DFT (PBE) predicts that Al2GaP3 (#9) (+3.6% (010) biaxial strain) has a unit cell dimension a of 6.986 Å, a length of lattice vector b of 11.48 Å, a cell length c of 6.987 Å, a ρ_calc of 2.724 g/cm^3, a nearest-neighbor distance averaged over all atoms of 2.404 Å and a minimum first-shell distance around Ga of 2.410 Å.
DFT (PBE) predicts that TiAs (Fm-3m) has a unit cell dimension a of 5.189 Å, a ρ_calc of 5.836 g/cm^3, a nearest-neighbor distance averaged over all atoms of 2.595 Å, a minimum first-shell distance around As of 2.595 Å and a longest center-to-vertex distance in the As coordination polyhedron of 2.595 Å.
DFT (PBEsol) gives Ga6PtIr (#187) (4 GPa) a unit cell dimension a of 4.343 Å, a cell length c of 7.702 Å, a ρ_calc of 10.63 g/cm^3, a nearest-neighbor distance averaged over all atoms of 2.524 Å and a Pt-site bond length averaged over the 11 nearest neighbours of 2.697 Å.
DFT (PBE) gives Hg2SeTe (#156) a unit cell dimension a of 4.571 Å, a cell length c of 7.488 Å, a ρ_calc of 7.447 g/cm^3 and a nearest-neighbor distance averaged over all atoms of 2.761 Å.